Computed values

amorphous InGaZnO4 (cooled at 3 K/ps), In atom (bonded to 6 O; 2.65 Å from the defect) at interstitial H (charge -1; as a hydroxyl; nearest metals In at 2.5 Å, In at 2.5 Å, In at 2.7 Å, Zn at 2.8 Å and Zn at 2.8 Å) by DFT-r2SCAN (remark: such values missed their lab check, which had only other elements; a learned potential made the glass; it may ionize in a larger cell; metals trap two of the electrons, and in HSE06 such forms are almost never as stable as charge +1; includes a lasting rearrangement of the glass; the sign means little, as η is near 1) → ¹¹⁵In NQCC (C_Q) -97 MHz, quadrupolar asymmetry parameter η_Q 0.97